{"formula": "LaBC", "sg": "P2_12_12_1", "xc": "DFT (r2SCAN)", "mean atomic volume [Å³/atom]": 15.7}
{"formula": "InWO2", "sg": "C2/m", "xc": "DFT (r2SCAN)", "mean combined spin moment of each W atom and the polarization it induces [μ_B]": 2.19}
{"formula": "Tl2Ta2(HP5O16)(PO4)2", "sg": "P2_1/m", "xc": "DFT (r2SCAN)", "average Bader volume of Tl [Å3]": 30.3, "average Bader volume of Ta [Å3]": 8.8, "average Bader volume of H [Å3]": 1.6, "average Bader volume of P [Å3]": 2.9, "average Bader volume of O [Å3]": 16.8}
{"formula": "Sr3LaAl8", "sg": "R3m", "xc": "DFT (r2SCAN)", "average Bader volume of Sr [Å3]": 19.3, "average Bader volume of La [Å3]": 24.7, "average Bader volume of Al [Å3]": 24.4}
{"formula": "La2Rh4Ga3", "sg": "Cmce", "xc": "DFT (r2SCAN)", "average interband dielectric loss factor ε″ over the 800–2500 nm band": 37}
{"formula": "LaNiIO6", "sg": "P312", "xc": "r2SCAN shifted to the HSE06 gap", "E_onset (direct absorption, α = 1/μm) [eV]": 4.31, "theoretical onset energy in excess of the band gap Eg [eV]": 0.37, "E_onset (direct absorption, α = 10/μm) [eV]": 4.50, "α at 589 nm (direct transitions only) [per μm]": 0.00, "ideal PCE at 0.5 μm absorber thickness (direct transitions only) [%]": 0.0}
{"formula": "Ca2Ni2Ga3", "sg": "C2/m", "xc": "DFT (r2SCAN)", "average Bader volume of Ca [Å3]": 14.4, "average Bader volume of Ni [Å3]": 18.4, "average Bader volume of Ga [Å3]": 20.5}
{"formula": "ScMn4B4", "sg": "P4_2/n", "xc": "DFT (r2SCAN)", "shortest B–B distance [Å]": 1.71, "minimum manganese–boron bond distance d_min [Å]": 2.02, "minimum scandium–boron bond distance d_min [Å]": 2.60}
{"formula": "Ca4FeN4", "sg": "Ibca", "xc": "hybrid DFT (HSE06)", "theoretical minimum vertical gap between the valence and conduction bands [eV]": 1.79}
{"formula": "Fe5B2", "sg": "Cmmm", "xc": "DFT (r2SCAN)", "magnetic moment [μB/atom]": 1.74}
{"formula": "K2U2TiTe6", "sg": "C2/m", "xc": "r2SCAN+rVV10", "normalized first moment of the occupied Ti 3d projected density of states about EF [eV]": -1.95, "per-atom electron population of the occupied Te(5s) states": 1.7, "normalized first moment of the occupied Te 5s projected density of states about EF [eV]": -11.00, "per-atom electron population of the occupied Te(5p) states": 4.6, "normalized first moment of the occupied Te 5p projected density of states about EF [eV]": -2.62}
{"formula": "In2GaSe4", "sg": "I-42m", "xc": "r2SCAN+rVV10", "DOS at EF [per eV per atom]": 0.33}